Simulation summary

Task: estimate the DFT-r2SCAN result for a Zn atom (bonded to 3 O; to 4 O without the defect; 2.51 Å from the defect) at an O vacancy (charge 0; the missing O was bonded to 1 In and 3 Zn; nearest metals In at 2.1 Å, Zn at 2.2 Å, Zn at 2.5 Å, Zn at 2.7 Å and Zn at 3.1 Å) in amorphous In-Zn oxide (In:Zn = 1:5) (remark: not checked against measurements; a learned potential made the glass; it may ionize in a larger cell; with the core hole its sign may differ).
Answer: initial-state Zn 1s binding-energy shift (relative to its element's mean in the defect-free film) 1.06 eV and initial-state Zn 1s binding-energy shift (relative to the same atom without the defect) 0.93 eV

Task: estimate the DFT-r2SCAN result for a Zn atom (bonded to 4 O; 3.18 Å from the defect) at interstitial H (charge +1; as a hydroxyl; nearest metals In at 2.5 Å, In at 2.6 Å, In at 2.7 Å, Ga at 2.7 Å and Zn at 3.0 Å) in amorphous phase of In-Ga-Zn-O with 5:1:6 cation stoichiometry (remark: not checked against measurements; a learned potential made the glass; without the cell's charged background, about 0.2 eV higher per unit of positive charge; with the core hole its sign may differ).
Answer: initial-state Zn 1s binding-energy shift (relative to its element's mean in the defect-free film) 0.01 eV and initial-state Zn 1s binding-energy shift (relative to the same atom without the defect) -0.12 eV

Q: What does DFT-r2SCAN give for a Zn atom (bonded to 5 O; 3.69 Å from the defect) at interstitial H (charge -1; as H on metal; nearest metals Zn at 1.6 Å, Ga at 1.7 Å, Ga at 3.0 Å, Ga at 3.1 Å and Ga at 3.6 Å) in gallium zinc oxide (amorphous, 5 Ga per 1 Zn) (remark: not checked against measurements; a learned potential made the glass; usually not the lowest form at this charge; without the cell's charged background, about 0.2 eV higher per unit of positive charge; with the core hole its sign may differ)?
A: The initial-state Zn 1s binding-energy shift (relative to its element's mean in the defect-free film) is -0.09 eV and the initial-state Zn 1s binding-energy shift (relative to the same atom without the defect) is -0.08 eV.

Q: What does DFT-r2SCAN give for a Zn atom (bonded to 4 O; 2.71 Å from the defect) (the lower in shift of 2 such) at an O vacancy (charge +2; the missing O was bonded to 1 Ga and 2 Zn; nearest metals Ga at 2.4 Å, Zn at 2.7 Å, Zn at 2.7 Å, Zn at 2.7 Å and Zn at 2.8 Å) in gallium zinc oxide (amorphous, 1 Ga per 5 Zn) (remark: not checked against measurements; a learned potential made the glass; without the cell's charged background, about 0.2 eV higher per unit of positive charge; with the core hole its sign may differ)?
A: The initial-state Zn 1s binding-energy shift (relative to its element's mean in the defect-free film) is -0.45 eV and the initial-state Zn 1s binding-energy shift (relative to the same atom without the defect) is -0.36 eV.

Q: What does DFT-r2SCAN give for a Zn atom (bonded to 3 O; to 4 O without the defect; 2.38 Å from the defect) at an O vacancy holding one H (charge +1; as H on metal; the missing O was bonded to 4 Zn; nearest metals Zn at 1.7 Å, Zn at 1.9 Å, Zn at 2.1 Å, Zn at 2.4 Å and Zn at 3.4 Å) in gallium zinc oxide (amorphous, 1 Ga per 2 Zn) (remark: not checked against measurements; a learned potential made the glass; without the cell's charged background, about 0.2 eV higher per unit of positive charge; with the core hole its sign may differ)?
A: The initial-state Zn 1s binding-energy shift (relative to its element's mean in the defect-free film) is 1.36 eV and the initial-state Zn 1s binding-energy shift (relative to the same atom without the defect) is 0.81 eV.

Task: estimate the DFT-r2SCAN result for a Zn atom (bonded to 4 O; 3.74 Å from the defect) at an O vacancy with one H 2.2 Å away (charge -1; as H on metal; the missing O was bonded to 3 In and 1 Ga; the metals nearest to the vacant site are Ga at 1.6 Å, In at 2.2 Å, In at 2.5 Å, In at 2.5 Å and Ga at 3.4 Å) in amorphous In-Ga-Zn oxide (In:Ga:Zn = 2:1:2) (remark: not checked against measurements; a learned potential made the glass; it may ionize in a larger cell; metals trap two of the electrons, and in HSE06 such forms are almost never as stable as charge +1; without the cell's charged background, about 0.2 eV higher per unit of positive charge; with the core hole its sign may differ).
Answer: initial-state Zn 1s binding-energy shift (relative to its element's mean in the defect-free film) -0.05 eV and initial-state Zn 1s binding-energy shift (relative to the same atom without the defect) -0.01 eV

Task: estimate the DFT-r2SCAN result for a Zn atom (bonded to 4 O; 3.70 Å from the defect) at an O vacancy (charge +2; the missing O was bonded to 2 Ga and 1 Zn; nearest metals Ga at 2.0 Å, Ga at 2.4 Å, Zn at 2.9 Å, Ga at 3.0 Å and Zn at 3.7 Å) in gallium zinc oxide (amorphous, 2 Ga per 1 Zn) (remark: not checked against measurements; a learned potential made the glass; includes a lasting rearrangement of the glass; without the cell's charged background, about 0.2 eV higher per unit of positive charge; with the core hole its sign may differ).
Answer: initial-state Zn 1s binding-energy shift (relative to its element's mean in the defect-free film) 0.34 eV and initial-state Zn 1s binding-energy shift (relative to the same atom without the defect) 0.28 eV

Task: estimate the DFT-r2SCAN result for a Zn atom (bonded to 4 O; 3.91 Å from the defect) at an O vacancy holding two H (charge 0; as two H on metals; the missing O was bonded to 2 Ga and 1 Zn; nearest metals Ga at 1.8 Å, Ga at 1.9 Å, Zn at 2.5 Å, Ga at 2.6 Å and Zn at 3.2 Å) in amorphous phase of In-Ga-Zn-O with 1:3:6 cation stoichiometry (remark: not checked against measurements; a learned potential made the glass; with the core hole its sign may differ).
Answer: initial-state Zn 1s binding-energy shift (relative to its element's mean in the defect-free film) 0.20 eV and initial-state Zn 1s binding-energy shift (relative to the same atom without the defect) -0.06 eV